- CsMn2Bi2 in C2/m: DFT (r2SCAN) largest atomic moment 4.22 μB, magnetisation 0.00 T, size of the spin polarisation at Fermi level 0.0 %, lead of parallel spins over the best other order -34 meV per magnetic atom
- Mo3Mn2GeN in Fd-3m: DFT-LDA volume 11.7 Å³ per atom
- pavonite (AgBi3S5): DFT (PBE) formation energy -0.32 eV per atom [lab value: formation enthalpy -323.4 kJ/mol (298 K, EMF)]
- RbSiI3 in R3m: r²SCAN+rVV10 density 4.14 g/cm³, energy above competing phases 155 meV/atom, cohesive energy 2.74 eV/atom